Computed values

1. Hg0.1875Cd0.8125S/Hg0.125Zn0.875S0.125Se0.875 on GaAs(001): HSE06+SOC CBO (Hg₀.₁₂₅Zn₀.₈₇₅S₀.₁₂₅Se₀.₈₇₅ relative to Hg₀.₁₈₇₅Cd₀.₈₁₂₅S) 0.740 eV, VBO (Hg₀.₁₈₇₅Cd₀.₈₁₂₅S relative to Hg₀.₁₂₅Zn₀.₈₇₅S₀.₁₂₅Se₀.₈₇₅) -0.480 eV, calculated E_g(Hg₀.₁₈₇₅Cd₀.₈₁₂₅S) 1.67 eV, calculated E_g(Hg₀.₁₂₅Zn₀.₈₇₅S₀.₁₂₅Se₀.₈₇₅) 1.93 eV
2. Rb₂PtC₂(10-10) deposited on MgS(100): r2SCAN+rVV10 interface separation energy 0.195 J m⁻², d_min (film–substrate) 3.66 Å, interface dipole -0.370 eV
3. hexagonal NbN(10-10) deposited on RuAl(100), coincidence cell 2: r2SCAN+rVV10 interface separation energy 4.78 J m⁻², d_min (film–substrate) 2.15 Å, ΔΦ (NbN relative to RuAl) 1.18 eV
4. rock salt-structured KCl(001) with a TiAl(101) overlayer: r2SCAN+rVV10 (remark: this method failed a lab check: a work of adhesion's change between two substrates) work of interfacial separation per unit area 0.310 J m⁻², min(W_sep, 2γ_metal) 0.313 J m⁻², contact angle 148 degrees